{"formula": "Pb₂TeS(112̄0)", "sg": "R3̄m, no. 166", "case": "slab thickness = 8.9 Å", "xc": "WC", "calculated Eg (direct) [eV]": 1.230}